SOGGA11 gives PbSnS2 (C2/m, monoclinic) a calculated band gap of 0.00 eV. When PbSnS2 (Pnma) is measured, the optical gap is 1.05 eV.

SevenNet-l3i5 (machine-learned potential) predicts that Pt2SiGe3 (Pn-3m) has a formation energy of -0.35 eV per atom.

r2SCAN meta-GGA predicts that Ti2Pt2TlSb (I-42d, tetragonal) has a density of 11.21 g/cm³, a mean distance to the nearest neighbour of 2.672 Å, a lattice constant a of 6.216 Å, a lattice constant c of 12.46 Å and a mean distance from the Tl site to its 4 nearest neighbours of 2.746 Å.

DFT (PBEsol) gives Ge (P42/mnm) a shear modulus (Hill average) of 34.48 GPa, a Young's modulus (Hill average) of 86.21 GPa, an energy relative to the diamond structure of 98.30 meV/atom, a Poisson's ratio (Hill average) of 0.250 and a Vickers hardness (empirical estimate) of 5.207 GPa. In experiments on Ge (Fd-3m), the shear modulus is 55 GPa (polycrystal, 298 K) and the Poisson's ratio is 0.28. In experiments on Ge (diamond, Fd-3m), the Young's modulus is 136 GPa (isotropic polycrystal average) and the Knoop hardness is 800 kgf/mm² (298 K).

GW (G₀W₀@HSE06) gives In4Ga3AlP8 (P-4m2, tetragonal) a calculated smallest direct gap of 2.166 eV.

DFT (PBEsol) gives ZnPbSn2P3Sb (P1, triclinic) a lowest optical phonon at the zone centre (negative if imaginary) of 50.02 cm⁻¹.

r2SCAN meta-GGA predicts that NaSr2AcTe2Se2 (P2/m, monoclinic) (+3% strain along the [010] axis, no transverse cell relaxation) has a lowest optical phonon at the zone centre (negative if imaginary) of 44.25 cm⁻¹, a mean electronic relative permittivity of 5.202 and a long-wavelength refractive index (mean over directions) of 2.281.

r2SCAN meta-GGA predicts that antiperovskite Sr3SnO (Pm-3m, cubic) (+1.6% strain along the [001] axis, no transverse cell relaxation) has a lowest optical phonon at the zone centre (negative if imaginary) of 80.79 cm⁻¹.